Computed values

HSE06 predicts that CaBiO₂I (#107) (cell parameters taken from PbBiO₂I) has a theoretical band gap of 2.53 eV.
HSEsol gives CaRhNiSi₂ (#119) (uniaxial strain ε = +2.4% along [110]) a theoretical band gap of 0.00 eV.